Simulation summary

r2SCAN+rVV10 predicts that the reaction AlI2* + F* → Al vacancy + AlFI2(g) at a top Al atom (originally bonded to 6 F) on α-AlF3(01-12) at its sixfold-coordinated site (1.92 nm² cell) (remark: not checked against measurements; a state may be metastable) has an energy cost of releasing the etch product from the surface into the gas phase of 4.79 eV. HSE06-D3(BJ)//r2SCAN+rVV10 predicts that the reaction Y(CO)* + 3 F* → Y vacancy + YF3(CO)(g) at a top Y atom (originally bonded to 3 O and 3 F) on F-terminated bixbyite Y2O3(111) (3.1 F nm⁻²) (1.94 nm² cell) (remark: not checked against measurements; a state may be metastable) has an energy cost of releasing the etch product from the surface into the gas phase of 8.24 eV. rev-vdW-DF2//r2SCAN+rVV10 gives the reaction Zr(N2H4)2* + 4 F* → ZrF4(N2H4)2(g) at the added Zr atom (originally bonded to 6 F) on β-ZrF4(100) slab with one ZrF4 unit added (1.54 nm² cell) (remark: not checked against measurements; a state may be metastable) an energy cost of releasing the etch product from the surface into the gas phase of 2.67 eV. ωB97M-V//r2SCAN+rVV10 gives the reaction Hf(NMe2)2* + 2 F* → Hf vacancy + HfF2(NMe2)2(g) at a top Hf atom (originally bonded to 6 F) on HfF4(-111) (1.78 nm² cell) (remark: not checked against measurements; a state may be metastable) an energy cost of releasing the etch product from the surface into the gas phase of 3.55 eV.